At the r2SCAN on r2SCAN+rVV10 geometries level, an O atom (in a molecule with no bond to the surface; bonded to C and Si; one of 4 alike) of intact adsorbed Si(OEt)4 on α-cristobalite SiO2(101) with 2.4 OSiMe3 and 2.4 OH per nm² (coverage 0.61 per nm²) (remark: one of several forms of this termination) shows a Bader atomic charge q(O) in the electronic ground state of -1.40 e, a QTAIM charge of O in the presence of the core hole, including the hole's charge of -0.79 e, a Bader electrons gained by the adsorbate upon core-hole creation (overestimates the charge transfer) of 0.06 and a peak-to-peak variation of the initial-state oxygen 1s shift among like atoms of 0.31 eV.
At the LAK on r2SCAN geometries level, nitrogen-doped CdTe (F-43m) with a dopant concentration of 2.3×10²⁰ atoms/cm³ (1.56% of the tellurium replaced) (periodic array of neutral dopants, at the undoped r2SCAN+rVV10 lattice, no spin-orbit coupling) (remark: the same calculation in HSE06 missed its lab check) shows a calculated carrier-induced bandgap shift at matched hole density (undoped host, uniform neutralising background) of 0.003 eV, a shift of the absorption edge to higher energy in the dopant-free host with the same number of holes in jellium of 0.167 eV, an optical mass of the pristine host at the same hole density with compensating jellium of 0.605 m_0 and an unscreened plasma energy of the pristine host with as many holes and a uniform compensating background charge of 0.717 eV.
According to DFT-HSE06, interstitial O at the Σ5 (210)[001] symmetric tilt grain boundary in diamond-cubic Si (charge 0, one solute atom per 0.99 nm²) (remark: not checked against measurements) has a minimum segregation energy over all sites, relative to an interstitial site in bulk Si (negative if bound) of -0.81 eV.
According to CCSD(T) with measured sublimation enthalpies, the reaction Ir(acac)(CO)2(g) + 27/4 O2(g) → Ir(s) + 7 CO2(g) + 7/2 H2O(g) (acac: acetylacetonate) has an enthalpy of reaction at 298 K of -30.07 eV.
At the HISS + transition-state theory with a kT/h prefactor level, V_O near the orthorhombic HfO2(100)/amorphous SiO2 interface (5.0 Å into the amorphous SiO2 from interface 1, total charge 0, reaction: Si-Si + a free H atom → Si• + H-Si, or a bridge of H) (remark: one path at one site in one model; an end point may not be fully relaxed; may include a change elsewhere in the stack; more than one step, with one saddle converged; the path dips below its end; not checked against measurements) shows a log10 of the ZPE-corrected reverse rate constant in s⁻¹ at 125 °C of -1.2 and a log10 of the ZPE-corrected reverse rate constant in s⁻¹ at 400 °C of 4.8.
According to ωB97X-D3(BJ), the gas-phase adduct of RuCl4 with H2O2 preceding protonolysis to Ru(OOH)Cl3 and HCl (singlet) (remark: a ground state's spin is unsure) has a molar entropy at 298 K and 1 bar referenced to the isolated reactants of -152.4 J/(mol K).
At the r2SCAN+rVV10 level, the reaction Ga(C2H5)3(g) + NH2* → NH(Ga(C2H5)2)* + C2H6(g) (exchange with a surface group; the two bonds swap partners) at a surface Al atom on otherwise H-covered AlN(0001) (H on three top atoms in four, a neighbouring Al bears H, 1.00 nm² cell) (remark: not checked against measurements; a higher saddle may lie on the way; a lower path may exist; the saddle covers only a later part of the step; the saddle covers only part of the step; the saddle may be that of another motion; the surface rearranged as it relaxed) shows an Ea,rev (from an intermediate) of 1.84 eV.
At the r2SCAN+rVV10 on r2SCAN geometries level, decohesion at a (100) layer of beryllium atoms substituting for molybdenum in Mo [Im-3m, #229] (2.52 Be per nm² or 1 per 4 primitive cells of the plane, neutral cell, cut between atomic planes 1.58 Å apart) (remark: the same calculation in r2SCAN missed its lab check; r2SCAN probably overstates the clean faces' magnetism) shows a change in relaxed cleavage energy per beryllium atom (energy of segregation from the crystal to the cleaved surface, negative means embrittlement) of -1.61 eV and a relative change in relaxed W_sep vs. the pure crystal of -8.7 %.